crystal	space group	system	method	remark	result	observed
BaSrO$_{2}$	#166	O$_{i}$	r2SCAN, against HSE06's band edges	-	acceptor level above the VBM 2.53 eV; distance of the deepest charge transition level from the closer band edge 1.47 eV	-
CrAu4	I4/m	-	r2SCAN+rVV10	-	net spin moment 0.0 μB per atom	-
CdBiSb(101) slab	#1	-	r2SCAN+rVV10	-	surface energy 0.5 J/m^2	-
epsilon-Ag$_{2}$V$_{4}$O$_{11}$	-	-	r2SCAN+rVV10	-	density 4.98 g/cc; formation energy ΔE$_{cp}$ relative to the most competing phases -1 meV/atom; E$_{coh}$ 5.53 eV/atom	-
Hf$_{4}$N$_{3}$(0001) slab	#160	slab: large	r²SCAN	-	adsorption energy E$_{ads}$ of F at the r2SCAN level -2.899 eV	-
ScAgPo2	P3m1	-	r2SCAN+rVV10	-	net spin moment 0.0 μB per atom	-
Y$_{2}$Co$_{3}$Al	#166	-	r²SCAN	-	density 6.28 g/cc; formation energy ΔE$_{cp}$ relative to the most competing phases 49 meV/atom; E$_{coh}$ 4.55 eV/atom; density of states at the Fermi level 0.66 per eV per atom	-
SmAuPb	P63/mmc	-	r²SCAN	-	density 12.00 g/cc; formation energy ΔE$_{cp}$ relative to the most competing phases 180 meV/atom; density of states at the Fermi level 0.40 per eV per atom	-
Gd$_{7}$LuGa$_{8}$O$_{24}$	#8	-	r²SCAN	-	density 8.25 g/cc; formation energy ΔE$_{cp}$ relative to the most competing phases 32 meV/atom; E$_{coh}$ 6.02 eV/atom	-
pyrochlore Y$_{2}$Ti$_{2}$O$_{7}$	-	-	HSEsol	-	computed smallest direct gap 4.57 eV; density 5.13 g/cc; formation energy ΔE$_{cp}$ relative to the most competing phases -17 meV/atom	density 5030 kg/m³
TlAg$_{2}$GaSe$_{4}$	#82	-	HSE06	-	computed energy gap 0.6 eV	-
CoNi$_{8}$(01$\bar{1}$1) slab	#164	-	r²SCAN	-	surface energy 2.4 J/m^2	-
Mn$_{24}$SnSi$_{7}$O$_{32}$F$_{16}$	#8	-	r2SCAN+U	-	formation enthalpy -2.6 eV/atom	-
Sc$_{3}$Sb$_{2}$Se	#71	-	r2SCAN+rVV10	-	modulus of rigidity (G) 48 GPa; Young's modulus 118 GPa	-
MnCo$_{2}$Ga$_{4}$(111) slab	#123	-	r²SCAN	-	WF 4.3 eV	-
Co3Ni4	I4/mmm	-	r²SCAN	-	minimum anti-site pair energy 0.05 eV	-
La$_{3}$Co$_{2}$Ga$_{3}$	#12	-	r²SCAN	-	particle elongation (Gibbs–Wulff construction) 1.31; equilibrium morphology flatness 1.175; area fraction of the dominant facet family in the Wulff shape 27 %; average surface energy γ$_{avg}$ of the Wulff particle 0.96 J/m^2; formation energy of a 5 nm nanoparticle -0.286 eV/atom; Wulff shape sphericity Ψ 0.92	-
ScCo$_{3}$Zn$_{9}$(021) slab	#12	-	r²SCAN	-	surface energy 1.4 J/m^2	-
Y$_{2}$HgO$_{4}$	#12	-	HSE06	-	computed smallest direct gap 3.82 eV; computed fundamental gap including spin–orbit effects 3.73 eV	-
Sr2Mg12Ag7	P-6	-	r2SCAN+rVV10	-	net spin moment 0.0 μB per atom	-
ZrCl(0001) slab	#166	-	r²SCAN	-	DFT-r2SCAN OOH adsorption energy 5.353 eV	-
perovskite HoScO$_{3}$(121) slab	-	-	r2SCAN+rVV10	4f levels left out	electron affinity (semilocal DFT) 1.72 eV; semilocal IP 6.85 eV	-
Cd$_{2}$ZnO$_{3}$	#44	-	HSE06	or more	HSE06 minimum direct CB1–CB2 splitting near the CBM 3 eV; minimum vertical separation between the two lowest conduction bands near the CBM (HSE06, up to 5 eV) 5.00 eV	-
ScF$_{3}$	#191	-	r²SCAN	-	computed energy gap 7.0 eV	-